| formula | space group | case | theory | result | experiment |
|---|---|---|---|---|---|
| Cu3Al2 | #12 | - | PBEsol | lattice constant a 8.127 Å; lattice constant b 3.630 Å; lattice constant c 5.814 Å; density 6.506 g/cm³; mean distance to the nearest neighbour 2.530 Å; β of the conventional cell 133.3 ° | Cu3Al2 (δ): density 6.25 g/cm³ |
| Fe3PtNi8 | #47 | cobalt on the nickel site (site 1 of 5), 3.12% Co | PBEsol | lattice constant a 3.551 Å; lattice constant b 3.542 Å; lattice constant c 10.56 Å; mean distance from the doped site to its 12 nearest neighbours 2.475 Å; change in volume per atom 0.053 % | - |